Simulation summary

Compound  Symmetry  Case  Theory  Result
BaC₄Sr  P-1  -  PBEsol  Voigt–Reuss–Hill shear modulus 11.83 GPa; Young's modulus (Voigt–Reuss–Hill average) 32.65 GPa; maximum zone-centre vibrational frequency of the computational cell 1872 cm-1; excess enthalpy over a mechanical mixture of C2/c BaC₂ and C2/c SrC₂ 1.118 meV per atom; Voigt-Reuss-Hill Poisson ratio ν_VRH 0.380; longitudinal wave velocity of the polycrystalline aggregate 4.085 km s⁻¹
Ge₂HfSb₂Zr  P4mm  constrained to the ZrNbGe₂Sb₂ lattice  r²SCAN  average nearest-neighbour interatomic distance 2.807 Å; Hf-site bond length averaged over the 9 nearest neighbours 2.890 Å
CsTe₂V  C2/c  -  HSE06  largest local magnetic moment (spin contribution) 2.139 Bohr magnetons
CoCuTiW  Pmmm  -  HISS  bulk modulus B 207 GPa
AuTa  P4/mmm  -  HISS  calculated band-gap energy 0.00 eV
D0a Cu₃Ti  -  uniaxially strained by -1% along [010]  r2SCAN+D3(BJ)-ATM  calculated band-gap energy 0.00 eV
AgAl₂Ni  R3m  -  PBEsol  lowest q = 0 optical phonon frequency ν_opt (minus sign if imaginary) 79.17 cm-1
B2 potassium hydride  -  -  PBEsol  low-frequency dielectric constant 10.8